Calculated properties

MACE-MPA-0+D3(BJ) (machine-learned potential) run on Al2 Cd1 Ge1 O6 (P-3m1, trigonal) finished: K_0 = 127 GPa
DFT (r2SCAN) run on Al1 K1 Te2 (C2/c, monoclinic) finished: K_0 = 14 GPa
vdW-DF2 run on Br2 Cl2 Li2 Mg1 (Cmmm, orthorhombic) finished: K_0 = 25 GPa
rVV10 run on V5MnFe4 (P4/mmm) finished: K_0 = 215 GPa
SevenNet-0 (machine-learned potential) run on Cr3 Ni1 Si4 (R3, rhombohedral) finished: K_0 = 160 GPa
PET-MAD-S 1.6 (machine-learned potential) run on K1 P6 Rb1 (P4/mcc, tetragonal) finished: K_0 = 9 GPa
PET-OMat-S (machine-learned potential) run on N1 O1 Sc1 V1 (P4/mmm, tetragonal) finished: K_0 = 186 GPa
EAM (force field) run on Al3 Au7 (C2/m, monoclinic) (remark: doubtful: it relaxed to a cell whose proportions differ from the given one's by over 8%) finished: K_0 = 129 GPa
PET-OMat-S (machine-learned potential) run on Co5 Ti6 (Immm, orthorhombic) finished: K_0 = 150 GPa
DFT (r2SCAN) run on Mg8Al (I4/mmm) finished: K_0 = 43 GPa
SevenNet-0+D3(BJ) (machine-learned potential) run on C6H18B3Cl6N3Si3 (R3c, rhombohedral) finished: K_0 = 12 GPa
PET-MAD-S 1.6 (machine-learned potential) run on Al5N2As2Sb (Cm) finished: K_0 = 97 GPa
DFT-PBEsol run on Ag2Cu3 (R-3m), on the lattice of Rh2Cu3 finished: K_0 = 230 GPa
MACE-MPA-0 (machine-learned potential) run on Cu1 In1 Li2 (F-43m, cubic) finished: K_0 = 43 GPa
PET-OMat-S (machine-learned potential) run on Au2 La1 Si2 (P4/nmm, tetragonal) finished: K_0 = 104 GPa
MACE-MPA-0 (machine-learned potential) run on Ba4 O5 Pb1 (I4/m, tetragonal) finished: K_0 = 69 GPa